Computed values

Task: estimate the HSE06 on r2SCAN geometries result for a Ga atom (neighbours O at 1.82, 1.85, 1.89 and 1.95 Å; nearest metal Ga at 3.03 Å; 2.82 Å from the defect) at interstitial H (charge 0; as H on metal; nearest metals Zn at 1.7 Å, Ga at 2.2 Å, Zn at 2.8 Å, Ga at 2.8 Å and Ga at 3.0 Å) in amorphous InGaZnO4 (remark: a learned potential made the glass; this form is never the stable one in HSE06).
Answer: net s spin on the atom (in its PAW sphere) -0.003 electrons, net p spin on the atom (in its PAW sphere) -0.003 electrons and net d spin on the atom (in its PAW sphere) 0.001 electrons

Q: What does r2SCAN meta-GGA give for a Ga atom (neighbours O at 1.76, 1.83, 1.85 and 1.90 Å; nearest metal Ga at 2.97 Å; 4.24 Å from the defect) at an O vacancy (charge +1; the missing O was bonded to 1 In and 2 Ga; nearest metals Ga at 2.1 Å, In at 2.1 Å, Ga at 2.6 Å, Ga at 2.9 Å and Ga at 3.4 Å) in amorphous In-Ga oxide (In:Ga = 1:5) (remark: a learned potential made the glass; it may ionize in a larger cell; this form is never the stable one in HSE06)?
A: The net s spin on the atom (in its PAW sphere) is 0.008 electrons, the net p spin on the atom (in its PAW sphere) is 0.007 electrons and the net d spin on the atom (in its PAW sphere) is 0.001 electrons.

Task: estimate the LAK on r2SCAN geometries result for an In atom (neighbours O at 2.10, 2.13, 2.17, 2.17, 2.48 and 2.50 Å; nearest metal Zn at 3.10 Å; 4.75 Å from the defect) at an O vacancy (charge +1; the missing O was bonded to 2 In and 1 Zn; nearest metals Zn at 1.7 Å, In at 2.1 Å, In at 2.1 Å, Zn at 2.9 Å and Zn at 3.2 Å) in amorphous In-Zn mixed oxide with a molar In-to-Zn ratio of 1:2 (remark: a learned potential made the glass; this form is never the stable one in HSE06).
Answer: net s spin on the atom (in its PAW sphere) 0.002 electrons, net p spin on the atom (in its PAW sphere) 0.002 electrons and net d spin on the atom (in its PAW sphere) 0.000 electrons

Task: estimate the LAK on r2SCAN geometries result for an O atom (neighbours Zn at 1.99 Å (which has 4 O), In at 2.17 Å (5 O), In at 2.17 Å (6 O), In at 2.22 Å (4 O); 2.69 Å from the defect) at an O vacancy holding one H (charge 0; as H on metal; the missing O was bonded to 3 In and 1 Zn; nearest metals In at 2.0 Å, In at 2.1 Å, Zn at 2.4 Å, Zn at 3.2 Å and Zn at 3.2 Å) in amorphous In-Ga-Zn oxide (In:Ga:Zn = 2:1:3) (remark: a learned potential made the glass; it may ionize in a larger cell; this form is never the stable one in HSE06).
Answer: net s spin on the atom (in its PAW sphere) 0.010 electrons and net p spin on the atom (in its PAW sphere) 0.062 electrons

Q: What does LAK on r2SCAN geometries give for an In atom (neighbours O at 2.09, 2.09, 2.28 and 2.34 Å; nearest metal Zn at 3.00 Å; 1.6 Å from the defect) with the most spin in its sphere at an O vacancy holding one H (charge 0; as H on metal; the missing O was bonded to 1 In and 2 Zn; nearest metals In at 1.6 Å, Zn at 2.2 Å, Zn at 2.4 Å, Zn at 3.1 Å and Ga at 3.4 Å) in amorphous indium gallium zinc oxide with an atomic ratio of In:Ga:Zn = 1:1:2 (remark: a learned potential made the glass; it may ionize in a larger cell; this form is never the stable one in HSE06)?
A: The net s spin on the atom (in its PAW sphere) is 0.114 electrons, the net p spin on the atom (in its PAW sphere) is 0.074 electrons and the net d spin on the atom (in its PAW sphere) is 0.006 electrons.

Q: What does r2SCAN meta-GGA give for an O atom (neighbours Ga at 1.90 Å (which has 6 O), Ga at 1.93 Å (5 O), Ga at 2.10 Å (6 O), Zn at 2.13 Å (4 O); 2.58 Å from the defect) at interstitial H (charge 0; as H on metal; nearest metals Zn at 1.8 Å, Zn at 2.3 Å, Ga at 2.5 Å, Ga at 2.9 Å and Ga at 3.1 Å) in amorphous Ga-Zn oxide (Ga:Zn = 5:1) (remark: a learned potential made the glass; this form is never the stable one in HSE06)?
A: The net s spin on the atom (in its PAW sphere) is 0.002 electrons and the net p spin on the atom (in its PAW sphere) is 0.058 electrons.

Task: estimate the r2SCAN meta-GGA result for an In atom (neighbours O at 2.07, 2.12, 2.24, 2.29, 2.29 and 2.42 Å; nearest metal Zn at 3.14 Å; 4.12 Å from the defect) at an O vacancy (charge +1; the missing O was bonded to 1 In and 2 Zn; nearest metals Zn at 1.8 Å, In at 2.0 Å, Zn at 2.3 Å, Zn at 3.4 Å and Zn at 3.5 Å) in amorphous In-Zn mixed oxide with a molar In-to-Zn ratio of 1:1 (remark: a learned potential made the glass; this form is never the stable one in HSE06).
Answer: net s spin on the atom (in its PAW sphere) 0.001 electrons, net p spin on the atom (in its PAW sphere) 0.001 electrons and net d spin on the atom (in its PAW sphere) 0.001 electrons

Q: What does r2SCAN meta-GGA give for an O atom (neighbours Ga at 1.90 Å (which has 3 O), Zn at 1.98 Å (4 O), Zn at 2.08 Å (4 O), Zn at 2.09 Å (4 O); 3.1 Å from the defect) at an O vacancy (charge +1; the missing O was bonded to 2 Ga and 2 Zn; nearest metals Ga at 1.8 Å, Ga at 1.8 Å, Zn at 2.3 Å, Zn at 2.4 Å and Zn at 3.5 Å) in amorphous Ga-Zn mixed oxide with a molar Ga-to-Zn ratio of 1:1 (remark: a learned potential made the glass; this form is never the stable one in HSE06)?
A: The net s spin on the atom (in its PAW sphere) is 0.007 electrons and the net p spin on the atom (in its PAW sphere) is 0.049 electrons.

Q: What does r2SCAN meta-GGA give for an O atom (neighbours Ga at 1.98 Å (which has 5 O), In at 2.11 Å (5 O), In at 2.31 Å (5 O), In at 2.33 Å (4 O); 2.78 Å from the defect) at an O vacancy (charge +1; the missing O was bonded to 2 In and 1 Ga; nearest metals In at 2.0 Å, In at 3.0 Å, Ga at 3.1 Å, Ga at 3.2 Å and Ga at 3.3 Å) in amorphous In-Ga mixed oxide with a molar In-to-Ga ratio of 1:1 (remark: a learned potential made the glass; this form is never the stable one in HSE06)?
A: The net s spin on the atom (in its PAW sphere) is 0.008 electrons and the net p spin on the atom (in its PAW sphere) is 0.053 electrons.

Task: estimate the r2SCAN meta-GGA result for an H atom (neighbours In at 1.86 Å (which has 4 O), Zn at 1.87 Å (3 O), Ga at 2.19 Å (3 O); nearest O at 2.68 and 2.73 Å) at an O vacancy holding one H (charge 0; as H on metal; the missing O was bonded to 2 In and 1 Ga; nearest metals Zn at 1.7 Å, Ga at 1.9 Å, In at 2.4 Å, In at 2.5 Å and In at 3.8 Å) in amorphous indium gallium zinc oxide with an atomic ratio of In:Ga:Zn = 1:2:1 (remark: a learned potential made the glass; it may ionize in a larger cell; this form is never the stable one in HSE06).
Answer: net s spin on the atom (in its PAW sphere) 0.013 electrons

Task: estimate the LAK on r2SCAN geometries result for a Zn atom (neighbours O at 1.97, 2.00, 2.05, 2.08 and 2.15 Å; nearest metal Zn at 2.78 Å; 4.03 Å from the defect) at interstitial H (charge 0; as H on metal; nearest metals Zn at 1.7 Å, Zn at 1.7 Å, Zn at 2.6 Å, Zn at 3.3 Å and Ga at 3.4 Å) in amorphous In-Ga-Zn oxide (In:Ga:Zn = 1:3:6) (remark: a learned potential made the glass; the structure isn't a minimum in HSE06; this form is never the stable one in HSE06).
Answer: net s spin on the atom (in its PAW sphere) -0.004 electrons, net p spin on the atom (in its PAW sphere) -0.003 electrons and net d spin on the atom (in its PAW sphere) 0.013 electrons

Task: estimate the r2SCAN meta-GGA result for an In atom (neighbours O at 2.10, 2.14, 2.15, 2.18 and 2.19 Å; nearest metal Ga at 3.01 Å; 2.41 Å from the defect) at an O vacancy (charge +1; the missing O was bonded to 3 In and 1 Ga; nearest metals Ga at 1.8 Å, In at 2.4 Å, In at 2.5 Å, In at 2.6 Å and Zn at 3.0 Å) in amorphous In-Ga-Zn oxide (In:Ga:Zn = 1:3:2) (remark: a learned potential made the glass; this form is never the stable one in HSE06).
Answer: net s spin on the atom (in its PAW sphere) 0.009 electrons, net p spin on the atom (in its PAW sphere) 0.006 electrons and net d spin on the atom (in its PAW sphere) 0.003 electrons

Task: estimate the r2SCAN meta-GGA result for an O atom (neighbours Ga at 1.91 Å (which has 4 O), In at 2.12 Å (5 O), In at 2.19 Å (5 O); H at 2.20 Å; 2.2 Å from the defect) at interstitial H (charge 0; as H on metal; nearest metals Zn at 1.7 Å, In at 2.2 Å, In at 2.8 Å, In at 3.0 Å and Ga at 3.2 Å) in amorphous indium gallium zinc oxide with an atomic ratio of In:Ga:Zn = 10:1:1 (remark: a learned potential made the glass; the structure isn't a minimum in HSE06; this form is never the stable one in HSE06).
Answer: net s spin on the atom (in its PAW sphere) 0.007 electrons and net p spin on the atom (in its PAW sphere) 0.130 electrons

Task: estimate the LAK on r2SCAN geometries result for an H atom (neighbours Ga at 1.55 Å (which has 3 O); nearest O at 2.81 and 2.82 Å) at an O vacancy holding two H (charge +1; as two H on metals; the missing O was bonded to 1 In and 2 Ga; nearest metals Ga at 1.8 Å, In at 2.4 Å, In at 3.1 Å, Ga at 3.3 Å and Ga at 3.4 Å) in amorphous In-Ga mixed oxide with a molar In-to-Ga ratio of 1:2 (remark: a learned potential made the glass; this form is never the stable one in HSE06).
Answer: net s spin on the atom (in its PAW sphere) 0.006 electrons

Task: estimate the LAK on r2SCAN geometries result for an In atom (neighbours O at 2.04, 2.11, 2.15, 2.18 and 2.22 Å; nearest metal Ga at 2.94 Å; 4.61 Å from the defect) at an O vacancy (charge +1; the missing O was bonded to 1 In and 2 Ga; nearest metals Ga at 1.7 Å, In at 2.2 Å, Ga at 2.7 Å, In at 3.4 Å and Ga at 3.4 Å) in amorphous indium gallium zinc oxide with an atomic ratio of In:Ga:Zn = 1:4:1 (remark: a learned potential made the glass; this form is never the stable one in HSE06).
Answer: net s spin on the atom (in its PAW sphere) 0.007 electrons, net p spin on the atom (in its PAW sphere) 0.005 electrons and net d spin on the atom (in its PAW sphere) 0.002 electrons

Q: What does LAK on r2SCAN geometries give for a Ga atom (neighbours O at 1.85, 1.86 and 1.90 Å; nearest metal Ga at 2.87 Å; 1.68 Å from the defect) with the most spin in its sphere at an O vacancy (charge +1; the missing O was bonded to 3 Ga; nearest metals Ga at 1.7 Å, Ga at 2.0 Å, Ga at 2.3 Å, Ga at 3.1 Å and Ga at 3.6 Å) in amorphous Ga2O3 (remark: a learned potential made the glass; this form is never the stable one in HSE06)?
A: The net s spin on the atom (in its PAW sphere) is 0.101 electrons, the net p spin on the atom (in its PAW sphere) is 0.097 electrons and the net d spin on the atom (in its PAW sphere) is 0.014 electrons.

Q: What does r2SCAN meta-GGA give for a Ga atom (neighbours O at 1.83, 1.86 and 1.90 Å; nearest metal Zn at 2.94 Å; 1.75 Å from the defect) with the most spin in its sphere at an O vacancy (charge +1; the missing O was bonded to 1 Ga and 3 Zn; nearest metals Ga at 1.7 Å, Zn at 1.8 Å, Zn at 2.6 Å, Zn at 2.6 Å and Zn at 3.5 Å) in amorphous Ga-Zn oxide (Ga:Zn = 1:2) (remark: a learned potential made the glass; this form is never the stable one in HSE06)?
A: The net s spin on the atom (in its PAW sphere) is 0.092 electrons, the net p spin on the atom (in its PAW sphere) is 0.102 electrons and the net d spin on the atom (in its PAW sphere) is 0.008 electrons.

Task: estimate the r2SCAN meta-GGA result for an O atom (neighbours Ga at 1.83 Å (which has 3 O), Ga at 1.91 Å (4 O), Zn at 2.09 Å (5 O); 2.64 Å from the defect) at an O vacancy (charge +1; the missing O was bonded to 1 Ga and 2 Zn; nearest metals Ga at 1.8 Å, Zn at 1.8 Å, Zn at 1.8 Å, Zn at 3.1 Å and Zn at 3.4 Å) in amorphous Ga-Zn mixed oxide with a molar Ga-to-Zn ratio of 1:5 (remark: a learned potential made the glass; this form is never the stable one in HSE06).
Answer: net s spin on the atom (in its PAW sphere) 0.007 electrons and net p spin on the atom (in its PAW sphere) 0.063 electrons

Task: estimate the LAK on r2SCAN geometries result for an In atom (neighbours O at 2.08, 2.08, 2.16 and 2.29 Å; H at 1.81 Å; nearest metal In at 2.99 Å; 1.81 Å from the defect) at an O vacancy holding one H (charge 0; as H on metal; the missing O was bonded to 3 In; nearest metals In at 1.7 Å, Zn at 2.4 Å, In at 2.5 Å, Zn at 2.5 Å and Zn at 3.2 Å) in amorphous In-Zn mixed oxide with a molar In-to-Zn ratio of 2:1 (remark: a learned potential made the glass; the structure isn't a minimum in HSE06; it may ionize in a larger cell; this form is never the stable one in HSE06).
Answer: net s spin on the atom (in its PAW sphere) -0.006 electrons, net p spin on the atom (in its PAW sphere) 0.000 electrons and net d spin on the atom (in its PAW sphere) 0.011 electrons

Q: What does LAK on r2SCAN geometries give for an In atom (neighbours O at 2.07, 2.15, 2.18, 2.19 and 2.27 Å; nearest metal In at 3.15 Å; 2.11 Å from the defect) at an O vacancy (charge +1; the missing O was bonded to 2 In and 1 Ga; nearest metals In at 2.0 Å, In at 2.1 Å, Ga at 2.8 Å, Zn at 3.7 Å and Ga at 3.8 Å) in amorphous indium gallium zinc oxide with an atomic ratio of In:Ga:Zn = 2:1:1 (remark: a learned potential made the glass; this form is never the stable one in HSE06)?
A: The net s spin on the atom (in its PAW sphere) is 0.017 electrons, the net p spin on the atom (in its PAW sphere) is 0.018 electrons and the net d spin on the atom (in its PAW sphere) is 0.007 electrons.

Task: estimate the HSE06 on r2SCAN geometries result for an O atom (neighbours Ga at 1.82 Å (which has 3 O), Zn at 1.98 Å (4 O), In at 2.11 Å (5 O); 3.37 Å from the defect) at an O vacancy (charge +1; the missing O was bonded to 1 In, 1 Ga and 1 Zn; nearest metals Ga at 1.9 Å, Zn at 2.3 Å, In at 2.6 Å, Zn at 3.0 Å and In at 3.5 Å) in amorphous indium gallium zinc oxide with an atomic ratio of In:Ga:Zn = 4:2:3 (remark: a learned potential made the glass; it may ionize in a larger cell; this form is never the stable one in HSE06).
Answer: net s spin on the atom (in its PAW sphere) 0.006 electrons and net p spin on the atom (in its PAW sphere) 0.054 electrons

Q: What does HSE06 on r2SCAN geometries give for an O atom (neighbours Ga at 1.88 Å (which has 4 O), Zn at 2.12 Å (4 O), In at 2.19 Å (5 O), In at 2.25 Å (4 O); 3.18 Å from the defect) at an O vacancy (charge +1; the missing O was bonded to 2 In and 1 Ga; nearest metals In at 2.3 Å, In at 2.4 Å, Ga at 2.9 Å, In at 3.0 Å and Zn at 3.4 Å) in amorphous indium gallium zinc oxide with an atomic ratio of In:Ga:Zn = 2:3:1 (remark: a learned potential made the glass; it may ionize in a larger cell; this form is never the stable one in HSE06)?
A: The net s spin on the atom (in its PAW sphere) is 0.012 electrons and the net p spin on the atom (in its PAW sphere) is 0.053 electrons.

Task: estimate the LAK on r2SCAN geometries result for an In atom (neighbours O at 2.03, 2.08, 2.16, 2.19 and 2.21 Å; nearest metal Zn at 3.13 Å; 2.21 Å from the defect) at an O vacancy (charge +1; the missing O was bonded to 2 In, 1 Ga and 1 Zn; nearest metals Ga at 1.8 Å, In at 2.2 Å, In at 2.6 Å, Zn at 2.7 Å and Ga at 3.7 Å) in amorphous indium gallium zinc oxide with an atomic ratio of In:Ga:Zn = 3:1:2 (remark: a learned potential made the glass; it may ionize in a larger cell; this form is never the stable one in HSE06).
Answer: net s spin on the atom (in its PAW sphere) 0.001 electrons, net p spin on the atom (in its PAW sphere) 0.001 electrons and net d spin on the atom (in its PAW sphere) 0.005 electrons

Task: estimate the HSE06 on r2SCAN geometries result for an In atom (neighbours O at 2.08, 2.09, 2.17, 2.17, 2.25 and 2.33 Å; nearest metal Ga at 3.38 Å; 4.96 Å from the defect) at an O vacancy (charge +1; the missing O was bonded to 2 In and 1 Ga; nearest metals Ga at 1.8 Å, In at 2.1 Å, In at 2.7 Å, In at 2.9 Å and In at 3.7 Å) in amorphous In-Ga mixed oxide with a molar In-to-Ga ratio of 3:1 (remark: a learned potential made the glass; this form is never the stable one in HSE06).
Answer: net s spin on the atom (in its PAW sphere) 0.002 electrons, net p spin on the atom (in its PAW sphere) 0.002 electrons and net d spin on the atom (in its PAW sphere) 0.001 electrons